According to LAK on r2SCAN geometries, an O atom (bonded to 2 In and 1 Ga; 3.93 Å from the defect) at an O vacancy holding one H (charge +1; as H on metal; the missing O was bonded to 1 In and 2 Ga; nearest metals In at 2.0 Å, Ga at 2.7 Å, Ga at 2.9 Å, Zn at 3.2 Å and Zn at 3.3 Å) in low-density a-InGaZnO4 (ρ = 4.75 g/cm³) (remark: such values missed their lab check; a learned potential made the glass; includes a lasting rearrangement of the glass) has a quadrupole coupling C_Q of ¹⁷O of 4.96 MHz.
According to HSE06 on r2SCAN geometries, an O atom (bonded to 2 In and 1 Ga at 1.88 to 2.12 Å) in amorphous In-Ga oxide (In:Ga = 1:1) (defect-free, quenched sample 1) (remark: such values missed their lab check; a learned potential made the glass) has a quadrupole coupling C_Q of ¹⁷O of 6.12 MHz.
At the HSE06-D3//r2SCAN+rVV10 level, HI adsorbed on α-quartz SiO2(0001) with 9.7 geminal silanols per nm² (coverage 0.70 per nm², intact) (remark: the same calculation in r2SCAN+rVV10 missed its lab check) shows an adsorption energy (negative if bound) of -0.28 eV.
According to r2SCAN, an O atom (bonded to 1 In, 1 Ga and 1 Zn; to 1 In, 1 Ga and 2 Zn without the defect; 3.92 Å from the defect) at an O vacancy holding two H (charge +2; as one H on metal and a hydroxyl; the missing O was bonded to 3 In; nearest metals In at 1.9 Å, In at 2.1 Å, In at 2.3 Å, In at 3.1 Å and Ga at 3.3 Å) in amorphous In-Ga-Zn oxide (In:Ga:Zn = 2:1:1) (remark: such values missed their lab check; a learned potential made the glass) has a quadrupole coupling C_Q of ¹⁷O of 4.84 MHz and a field-gradient asymmetry η of 0.43.
According to a collision-limit estimate on r2SCAN-D4//PBE0-D3(BJ), the gas-phase reaction Ti(NHMe)(NMe2)3 → Ti(NMe2)3 + NHMe (remark: not checked against measurements) has a log10 of an upper bound on the high-pressure rate constant in s⁻¹ (200 °C) of -19.2, a log10 of an upper bound on the high-pressure rate constant in s⁻¹ (300 °C) of -12.5 and a log10 of an upper bound on the high-pressure rate constant in s⁻¹ (400 °C) of -7.9.
According to HSE06, vanadium incorporated on the Hf sublattice in m-HfO2 (total spin moment of 1 μB in the 0 charge state and 2 μB in the -1 charge state) (remark: the host also self-traps holes; such energies were too low in their lab check) has a vertical emission energy if radiative (hole capture at charge -1) of 1.41 eV and a vertical photoionization energy (hole release from charge 0) of 3.66 eV.
At the ωB97M-V//ωB97X-D3(BJ) level, the gas-phase electron-impact dissociative ionization HfS + e⁻ → Hf⁺ + S + 2e⁻ (remark: not checked against measurements; includes a large, rough spin-orbit shift; spin-contaminated; an atom's spin-orbit lowering may be too small) shows a thermochemical threshold energy at 0 K of 12.33 eV.
At the r2SCAN molecular dynamics level, one impact of a neutral 8 eV He atom on bare W(100) slab (normal incidence, impact parameters 1.45 Å to top-layer W and 1.35 Å to W at depth 1.5 Å, slab at 0 K, depth measured from the topmost host atom, positive inward) (remark: one trajectory, not a mean) shows a distance from the projectile to its nearest atom (at 0.7 fs) of 3.49 Å, a distance from the projectile to its nearest atom (at 4 fs) of 2.91 Å, a distance from the projectile to its nearest atom (at 7.3 fs) of 2.37 Å, a distance from the projectile to its nearest atom (at 10.8 fs) of 1.90 Å, a distance from the projectile to its nearest atom (at 14.5 fs) of 1.58 Å and a distance from the projectile to its nearest atom (at 15.3 fs) of 1.56 Å.
At the r2SCAN+rVV10 level, a parallel-aligned MoSe2 bilayer undergoing in-plane interlayer translation from AbA BcB to AbA CaC registry (anion sites in capitals, lowest plane first, at a biaxial strain of +4%) (remark: not checked against measurements) shows a peak interlayer shear stress of 452 MPa, a 2D elastic constant C11 of one layer of 90.9 N/m and a 2D elastic constant C12 of one layer of 22.0 N/m.
At the harmonic transition-state theory on r2SCAN+rVV10//rev-vdW-DF2 level, the reaction RuCp2* → Ru(Cp)* + (Cp)* on Ru(10-15) (remark: the same calculation in rev-vdW-DF2 missed its lab check on barriers; DFT didn't follow the whole path) shows a log10 of the forward rate constant in s⁻¹ (200 °C) of 12.2, a log10 of the forward rate constant in s⁻¹ (300 °C) of 12.2, a log10 of the forward rate constant in s⁻¹ (400 °C) of 12.1, a log10 of the backward rate constant in s⁻¹ (300 °C, per site at unit coverages) of -3.4 and a log10 of the reaction probability per collision from the gas (300 °C) of 0.0.
At the RPBE level, fcc Cu symmetric tilt Σ5 (210)/[001] GB with Zn solute (areal solute density 1/0.86 nm⁻²) (remark: only its sign in r2SCAN was checked against measurements) shows a Rice-Wang change in the work of separation per solute atom (negative if embrittling) (solute at its most stable site on either fracture surface) of -0.14 eV.
At the r2SCAN level, a Zn atom (bonded to 4 O at 1.90 to 2.02 Å) in amorphous In-Ga-Zn-O (In:Ga:Zn = 1:3:2) (sample 7, generated by quenching, no defect introduced) (remark: such values missed their lab check; a learned potential made the glass) shows a quadrupole coupling C_Q of ⁶⁷Zn of -16.8 MHz and a field-gradient asymmetry η of 0.73.
According to PBEsol, the band of the antisymmetric C-H stretch of CH3 bonded to C (2 modes per cell) at the reacting site after the step EtSH → SEt* + H* (EtSH dissociates at a bond to H) on clean (110) surface of molybdenum (simulation cell of 1.1 nm²) (remark: not checked against measurements; the product may have lower forms) has an infrared intensity (per cell, field normal to the surface) of 2.5 km/mol.
According to harmonic transition-state theory on RPBE//rev-vdW-DF2, acac* → CH3C(O)CC(CH3)O* + H* on Al/Rh-terminated RhAl(110) (acac: acetylacetonate) has a log10 of the forward rate constant in s⁻¹ (200 °C) of 13.0, a log10 of the forward rate constant in s⁻¹ (300 °C) of 13.1, a log10 of the forward rate constant in s⁻¹ (400 °C) of 13.1 and a log10 of the backward rate constant in s⁻¹ (300 °C, per site at unit coverages) of 7.6.
According to r2SCAN on HSE06 geometries, Cr at an interstitial site paired with substitutional C (Cr_i–C_Si) in diamond cubic Si (Fd-3m, no. 227) (charge 0, spin 2, about Cs symmetry, nucleus: Cr with 1 C at 2.08 Å and 8 Si at 2.39 to 2.95 Å, part of the defect and with the most spin) (remark: transition-metal guests' couplings missed their lab check; the orbital term is left out, and may be large; in a test radical the isotropic part was over 25% off the all-electron value) has an isotropic ⁵³Cr hyperfine coupling a of -1.28 MHz and an axial ⁵³Cr hyperfine coupling b (A∥ = a + 2b) of -2.54 MHz.
At the r2SCAN level, AuAl2 (Fm-3m, no. 225) (fluorite phase, (001)[100] shear deformation with the remaining strain components free to relax) (remark: the structure may change to another form before the highest stress) shows a strain normal to the plane (at 14.9% shear strain) of -2.9 %, a strain normal to the plane (at 15.8% shear strain) of -3.3 %, a strain normal to the plane (at 17.5% shear strain) of -3.9 %, a strain normal to the plane (at 21% shear strain) of -5.4 %, a strain normal to the plane (at 23.2% shear strain) of -6.1 % and a strain normal to the plane (at 24.5% shear strain) of -6.4 %.
At the rev-vdW-DF2 level, SiHCl3 adsorbed on bare cubic TaN(100), distorted (coverage 0.65 per nm², intact) (remark: the same calculation in r2SCAN+rVV10 missed its lab check; partly dissociated, with a bond stretched by over 18%; the thin slab distorts; the surface is metastable, as it has a lower form; at best metastable, as a reacted form is lower in r2SCAN+rVV10) shows an adsorption energy (negative if bound) of -2.77 eV.
At the RPBE on rescaled r2SCAN geometries level, a free-standing 1.07 nm thick (111) film of NiAl (Pm-3m) (13 atomic layers, both faces Al-terminated, with 7.1 F atoms/nm² adsorbed in an ordered layer on the top face, 300 K, current along [10-1]) (remark: not checked against measurements) shows a ballistic conductance per width of 9.19 G₀/nm, a ballistic conductance per cross-sectional area of 0.651 ×10¹⁵ S/m², a ratio to the bulk's ballistic conductance per area of 0.653, a ratio to the bulk's conductivity (at the same constant relaxation time) of 0.552 and a ratio to the clean film's ballistic conductance (along the same crystal direction) of 0.929.
At the ωB97M-V/SMD//B3LYP-D4 level, the first transition state in the aqueous cleavage of the Si-N bond of Si(OH)3-N(SiH3)2 (a cluster model of silicon nitride) by H3PO4 with H3O⁺ (3 further explicit waters, etchant at 1 mol/L, its parts already together, associative path; at this point: Si-O forms) shows a Si-N Wiberg bond order (bond to the leaving group) of 0.51, an intrinsic atomic orbital charge on the central Si of 1.87 e, an intrinsic atomic orbital charge on the leaving N of -1.09 e and a Si-O Wiberg bond order (forming bond) of 0.15.
At the r2SCAN level, Se incorporated on the As sublattice (Se_As) in cubic BAs shows a Bader charge of the Se atom (defect charge +1) of -0.70 e.
At the r2SCAN+rVV10//rev-vdW-DF2 level, Mo(CO)6 adsorbed on Si-terminated hexagonal MoSi2(10-11) (remark: the same calculation in rev-vdW-DF2 missed its lab check) shows an adsorption energy (negative if bound) of -0.46 eV and a formation energy (against Mo(s), CH4(g), H2O(g) and H2(g)) of 12.70 eV.
At the RPBE on rescaled r2SCAN geometries level, one hydrogen atom captured by a single vacancy in Rh (Fm-3m, no. 225) (exposed to H2 gas at 1 bar, equilibrium vacancy population, compound formation suppressed) (remark: not checked against measurements) shows a log10 of the solubility in H atoms per host atom (100 °C) of -24.8, a log10 of the solubility in H atoms per host atom (400 °C) of -14.9 and a log10 of the solubility in H atoms per host atom (800 °C) of -10.2.
According to PBEsol (partly with r2SCAN force constants) + T-matrix, Ni at an interstitial site (Ni_i) in cubic AlAs (charge-neutral) (remark: not checked against measurements; rough, as an atom is too loosely held to be harmonic) has a resonant phonon-scattering frequency of 1.5 THz.
At the ωB97M-V//ωB97X-D3(BJ) level, the vapor-phase elimination of atomic I from GeH2I to give GeH2 (remark: not checked against measurements) shows a bond dissociation energy at 0 K of 1.70 eV.